DFT results

Task: estimate the ωB97M-V//ωB97X-D3(BJ) result for dissociative electron ionisation of an isolated CrOCl4 molecule into CrCl4⁺, atomic oxygen and 2 outgoing electrons (remark: not checked against measurements; spin-contaminated).
Answer: minimum energy thermochemically required for the reaction at 0 K 12.43 eV

Task: estimate the r²SCAN-D4//ωB97X-D3(BJ) result for the gas-phase dissociative electron attachment e⁻ + TiPhCl3 → TiPhCl2⁻ + Cl (remark: not checked against measurements).
Answer: minimum energy thermochemically required for the reaction at 0 K 2.79 eV